monoclinic ordered Ga<sub>0.8</sub>Al<sub>0.2</sub>P<sub>0.4</sub>Sb<sub>0.6</sub> [Cm] / r2SCAN+D3(BJ) / theoretical E<sub>LUMO</sub> − E<sub>HOMO</sub> 0.000 eV
TaIr [Pmma], Pt substituting for Ta (site 2 of 2), 1 in 12 / SG4 / average DOS within approximately ±0.4 eV of the Fermi level 0.699 states/eV per atom
tetragonal Ti<sub>3</sub>RhZn<sub>2</sub> [P4mm] / SevenNet-0 (machine-learned potential) / atomic volume 15.5 Å³ per atom
tetragonal SrPd<sub>2</sub>GaSi [P4/nmm], (100) face, 8.6 Å slab / r²SCAN / surface energy 1.00 J/m2
Zr2IrNi3Si4 [P-4m2] / HSE12s / average DOS within approximately ±0.4 eV of the Fermi level 0.293 states/eV per atom
Sc2Pt5Ge [Pbam], Zr substituting for Sc, 1 in 8 / GGA-PBEsol / substitution energy E<sub>sub</sub> 0.66 eV
tetragonal V<sub>5</sub>S<sub>4</sub> [I4/m] / LDA / average DOS within approximately ±0.4 eV of the Fermi level 0.653 states/eV per atom
trigonal Ti<sub>5</sub>NbAl<sub>2</sub>C<sub>4</sub> [P3m1], neutral Ti-on-Al antisite (next to 6 Al, 3 Nb and 3 Ti), 48-site supercell / vdW-DF2 / average DOS within approximately ±0.4 eV of the Fermi level 0.420 states/eV per atom
triclinic HfSeTe [P1], neutral vacant Hf site (site 1 of 5), 30-atom supercell, referenced to the pure elements / PET-OMAD-S (machine-learned potential) (remark: doubtful: it includes the strain energy of another functional's geometry) / ΔE<sub>f</sub> 4.55 eV
trigonal KLi2LuSb2(11-20) surface [P-3m1], 4.6 Å thick layer / GGA-PBEsol / ionization potential (IP) 3.55 eV
chalcopyrite AgAlS<sub>2</sub>, Fe at the Ag position, site fraction 1/8 / PBEsol+DMFT / max. long-lived d moment (PM state) 2.879 μ_B / largest instantaneous d-shell magnetic moment 2.919 μ_B
monoclinic La<sub>2</sub>AgF<sub>8</sub> [C2/m], (010) face, 11.3 Å slab / r2SCAN+SOC / average DOS within approximately ±0.2 eV of the Fermi level 0.437 states/eV per atom
orthorhombic As<sub>2</sub>S<sub>5</sub> [Fdd2], Te at the S position (next to 2 As), 3.33% Te-doped / SOGGA11 (remark: doubtful: it relaxed to a cell whose proportions differ from the given one's by over 8%) / theoretical maximum gap around the Fermi energy 1.847 eV / theoretical E<sub>LUMO</sub> − E<sub>HOMO</sub> 1.847 eV; vs experimental value: undoped As2S5 (amorphous): optical gap 2.2 eV (optical absorption edge)
orthorhombic CaY<sub>2</sub>Au<sub>2</sub>CuIn<sub>3</sub> [Amm2], (110) face, 7.1 Å slab / HISS / workfunction 3.31 eV
orthorhombic UPtGe [Imm2], (100) face, 6.5 Å slab / GGA-PBEsol / surface energy 1.70 J/m2
NbTe4 [C2/c], Sn substituting for Nb, 1 in 6 / N12 (remark: doubtful: it includes the strain energy of another functional's geometry) / substitution energy E<sub>sub</sub> 2.38 eV
monoclinic Rb<sub>2</sub>TiBr<sub>4</sub>I<sub>2</sub> [C2/m] / HSE06 / ΔH<sub>f</sub> -1.56 eV atom⁻¹
monoclinic ordered InSbSe<sub>1.5</sub>Te<sub>1.5</sub> [C2/m], two-dimensional (2D) nanosheet, 1-layer-thick film / r2SCAN+D3(BJ) (remark: doubtful) / workfunction 5.46 eV
monoclinic ZrTe<sub>3</sub> [P2<sub>1</sub>/m], Br at the Te position (site 3 of 3), site fraction 1/24 / r²SCAN (remark: doubtful) / average DOS within approximately ±0.4 eV of the Fermi level 0.242 states/eV per atom
tetragonal Sc<sub>5</sub>Ru<sub>4</sub>Rh [P4/mmm] / PET-MAD-S 1.6 (machine-learned potential) / ΔH<sub>f</sub> -0.69 eV atom⁻¹
triclinic Ca<sub>2</sub>Ru<sub>3</sub>O<sub>8</sub> [P1], P at the O position (site 7 of 8), site fraction 1/16 / r2SCAN+rVV10 / total spin moment per cell 7 μ_B / max. atomic spin moment m<sub>s</sub> 1.301 μ_B
orthorhombic CaPbSn<sub>2</sub>Te<sub>2</sub>S<sub>2</sub> [Imma] / r²SCAN / ΔH<sub>f</sub> -0.74 eV atom⁻¹
monoclinic YWN<sub>3</sub> [C2/m], (010) face, 3.6 Å slab / r²SCAN / ionization potential (IP) 5.25 eV
tetragonal La<sub>3</sub>Ni<sub>2</sub>N<sub>3</sub>P<sub>2</sub> [I4/mmm], (100) face, 7.5 Å slab / vdW-DF3-opt2 (remark: doubtful: it includes the strain energy of another functional's geometry) / surface energy 1.62 J/m2